{"formula": "amorphous In-Zn oxide (In:Zn = 1:2)", "case": "In atom (with a share of the trapped electrons; neighbours O at 2.08, 2.08, 2.32 and 2.36 Å; nearest metal In at 2.91 Å; 3.43 Å from the defect) at interstitial H (charge -1; as a hydroxyl; nearest metals Zn at 2.5 Å, Zn at 2.6 Å, Zn at 2.7 Å, Zn at 2.8 Å and Zn at 2.9 Å)", "xc": "r2SCAN", "remark": "not checked against measurements; a learned potential made the glass; it may ionize in a larger cell; metals trap two of the electrons, and in HSE06 such forms are almost never as stable as charge +1; includes a lasting rearrangement of the glass; without the cell's charged background, about 0.2 eV higher per unit of positive charge; with the core hole its sign may differ", "initial-state In 1s core-level shift (CLS) from the mean In binding energy in the defect-free film [eV]": 0.18, "ΔEB(In 1s, initial state) with respect to the same site in the defect-free cell [eV]": 0.51}
{"formula": "a free-standing (-111) film of 6 cation layers cut from monoclinic (P21/c) ZrO2", "case": "2×1 cell, bare, doped with 1 Si for Zr per 89 Å² cell, dopants in the middle layers", "xc": "r2SCAN+rVV10", "remark": "not checked against measurements", "mean doping-induced bond-vector change in cation layer 1 from the surface, averaged over both faces [Å]": 0.06, "mean doping-induced bond-vector change in cation layer 2 from the surface, averaged over both faces [Å]": 0.08, "mean doping-induced bond-vector change in cation layer 3 from the surface, averaged over both faces [Å]": 0.16}
{"formula": "4H-SiC(0001), with one H on each top Si atom", "case": "one impact of a neutral 25 eV Ar atom, incident along the normal, aimed at a point 0.1 Å from the highest Si atom, on a line that passes 0.10 Å from H 1.5 Å above the top and 0.10 Å from Si at the top, slab at 0 K, depths below the host's highest atom, negative above it", "xc": "r2SCAN molecular dynamics", "remark": "one trajectory, not a mean", "total kinetic energy of the slab atoms after 1.2 fs [eV]": 0.00, "total kinetic energy of the slab atoms after 7.1 fs [eV]": 0.00, "total kinetic energy of the slab atoms after 13 fs [eV]": 0.04, "total kinetic energy of the slab atoms after 19 fs [eV]": 0.43, "total kinetic energy of the slab atoms after 22.4 fs [eV]": 2.23, "total kinetic energy of the slab atoms after 26.5 fs [eV]": 8.62}
{"formula": "θ-TaN(0001), with a full layer of NH in the places of the next N", "case": "reaction N-H* + Hf(NMe2)4 → N-Hf(NMe2)3* + HNMe2 (first ligand exchange), 0.89 nm² cell", "xc": "rev-vdW-DF2//r2SCAN+rVV10", "remark": "not checked against measurements; includes a rearrangement after desorption; its electronic state is in doubt", "desorption energy of the gas-phase product [eV]": -0.33}